With r2SCAN meta-GGA, we obtain for a Sn_C center in 4H-CSi (#186) (4H, hexagonal C site, charge state +2) (remark: rough, as its electronic state depends on the k-points) a displacement of Sn from the lattice site of 0.07 Å. Calculations on CH3CH2C* → CH3CHC* + H* on the Mo/Si-terminated (110) surface of tetragonal MoSi2 with optB88-vdW//rev-vdW-DF2 (remark: not checked against measurements) yield a reaction energy (each species adsorbed separately) of 0.35 eV. Calculations on an O atom (bonded to 2 Si at 1.62 Å with an angle of 124°; 3.3 Å from the defect's centre; 5.0 Å into the amorphous SiO2 from the interface) at an O vacancy (charge 0; 5.2 Å into the amorphous SiO2 from the interface) in a stack of SiO2/Si(001) stack (structure 2) with HSE06 hybrid DFT (remark: one small model of the interface) yield an intrinsic-atomic-orbital (IAO) charge of O (ground state) of -0.92 e. Calculations on a H_i center in GaP (most stable geometry for each charge state) with r2SCAN meta-GGA (remark: not checked against measurements) yield a lowest principal value of the elastic dipole (positive if it expands the crystal) (charge +1, Fermi level at the valence band top) of 4.8 eV, a middle principal value of the elastic dipole (positive if it expands the crystal) (charge +1, Fermi level at the valence band top) of 4.8 eV and a highest principal value of the elastic dipole (positive if it expands the crystal) (charge +1, Fermi level at the valence band top) of 9.6 eV. With r²SCAN+rVV10, we obtain for an inhibitor layer of (diethylamino)trimethylsilane (bound by SiMe3(NEt2) → SiC7H18N* + ½ H2) on bare (110) face of tungsten (surface cell area 1.48 nm², 0.7 molecules nm⁻²) a work function of 3.71 eV. Calculations on the gas-phase oxidative addition Pt(CH3)2 + SiH2Cl2 → PtH(SiHCl2)(CH3)2 with ωB97X-D3(BJ) yield a Hirshfeld charge on the Pt in the first reactant of 0.17 e, a Si-H distance (reacting bond in the second reactant) of 1.47 Å, a Si-H Mayer bond order (reacting bond in the second reactant) of 0.94 and a Hirshfeld charge on the Si in the second reactant of 0.35 e. Calculations on the recoil ejection of N from the surface of rearranged form of bare β-Si3N4(0001) (momentum imparted along the outward normal to N lying 0.46 Å below the uppermost atom and held to the surface by 3 N-Si bonds, 1.50 nm² surface cell at 0 K) with RPBE on r²SCAN geometries (remark: not checked against measurements) yield a frozen-atom removal energy (to take neutral N far away with every atom frozen) of 8.93 eV. With LAK on r²SCAN geometries, we obtain for an O atom (bonded to 2 Ga and 1 Zn; to 3 Ga and 1 Zn without the defect; 2.23 Å from the defect) at an O vacancy holding one H (charge +1; as H on metal; the missing O was bonded to 2 Ga and 1 Zn; nearest metals Ga at 1.8 Å, Zn at 2.3 Å, Ga at 2.3 Å, Zn at 3.1 Å and Ga at 3.1 Å) in amorphous In-Ga-Zn oxide (In:Ga:Zn = 1:3:6) (remark: such values missed their lab check; a learned potential made the glass) a quadrupole coupling C_Q of ¹⁷O of 4.10 MHz.